Simulation summary

OFR2 predicts that InGa4AsBi4 (R3m, rhombohedral) (remark: doubtful: it includes the strain energy of another functional's geometry) has a ΔE_f of -0.02 eV atom⁻¹.
BEEF-vdW predicts that Ti2MoAu (Fm-3m) (remark: without LO-TO splitting) has a top zone-centre optical mode of 230 cm^-1.
PET-OMAD-S (machine-learned potential) gives InGaAlP3 (P3m1, trigonal) an atomic volume of 21.9 Å³/atom.
r2SCAN gives RhAu3 (Pm-3m, cubic) a longitudinal acoustic velocity (polycrystalline average) of 3.443 km/s, an aggregate shear-wave velocity V_S of 1.138 km/s and a θ_D from the mean sound velocity of 151.2 K.